Comparing methods with experiment: density

Ca3ZrSi2O9 (P21/c)
- measured: 3.46 g/cm³ (baghdadite, synthetic)
- measured: 3.48 g/cm³ (baghdadite, single crystal, natural, about 11% Ti on Zr site, X-ray density)
- calculated, r²SCAN: 3.49 g/cm³

75R-SiC (R3m)
- measured: 3.21 g/cm³ (75R)
- calculated, r²SCAN: 3.22 g/cm³

Ni (Fm-3m)
- measured: 8.902 g/cm³ (99.95% pure)
- measured: 8.9 g/cm³ (fcc, 298 K)
- measured: 8906 kg/m³, or 8.906 g/cm³ (293 K)
- calculated, r²SCAN: 9.26 g/cm³
- calculated, PBE: 8.957 g/cm³
- calculated, PBEsol: 9.389 g/cm³

1T-SnS2
- measured: 4.5 g/cm³ (288 to 298 K)
- measured: 4.51 g/cm³ (hexagonal)
- calculated, r²SCAN: 4.14 g/cm³
- calculated, HSE06+D3: 4.65 g/cm³
- calculated, vdW-DF-cx: 4.45 g/cm³

HgIn2Te4 (I-4)
- measured: 6.3 g/cm³ (defect chalcopyrite (uncertain))
- measured: 6.34 g/cm³ (defect chalcopyrite, 298 K)
- calculated, LDA: 6.785 g/cm³

V3Ga2N (P4132)
- measured: 7.01 g/cm³ (cubic, calculated from X-ray cell)
- calculated, r²SCAN: 7.22 g/cm³
- calculated, r2SCAN+rVV10: 7.27 g/cm³
- calculated, PBEsol: 7.313 g/cm³

NbF4 (I4/mmm)
- measured: 4.01 g/cm³ (tetragonal, 298 K)
- calculated, optB86b-vdW: 4.11 g/cm³
- calculated, r2SCAN+D3(BJ): 4.271 g/cm³
- calculated, r²SCAN: 4.12 g/cm³

Tm3Fe5O12 (Ia-3d)
- measured: 6.946 g/cm³ (garnet)
- calculated, r2SCAN+U+rVV10: 7.08 g/cm³

scheelite-type HfSiO4 (I41/a)
- measured: 7.76 g/cm³ (scheelite type)
- calculated, PBEsol: 7.749 g/cm³
- calculated, HSE06: 7.73 g/cm³
- calculated, PBE0: 7.73 g/cm³

IrP2 (P21/c)
- measured: 9.33 g/cm³ (arsenopyrite, 298 K)
- calculated, r2SCAN+rVV10: 9.27 g/cm³
- calculated, r²SCAN: 9.22 g/cm³
- calculated, PBEsol: 9.333 g/cm³

PbCO3 (Pnma)
- measured: 6.56 g/cm³
- measured: 6.58 g/cm³ (cerussite)
- measured: 6.55 g/cm³ (cerussite, aragonite type, specific gravity)
- measured: 6.6 g/cm³ (cerussite, specific gravity)
- calculated, PBE: 5.738 g/cm³

angelellite (Fe4O3(AsO4)2) (P-1)
- measured: 4.87 g/cm³ (angelellite)
- measured: 4.862 g/cm³ (angelellite, X-ray density from cell)
- measured: 4.95 g/cm³ (angelellite, measured specific gravity, natural mineral with some Sb)
- measured: 4.867 g/cm³ (angelellite)
- calculated, r²SCAN: 4.82 g/cm³
- calculated, r2SCAN+U: 4.77 g/cm³
- calculated, r2SCANh: 4.84 g/cm³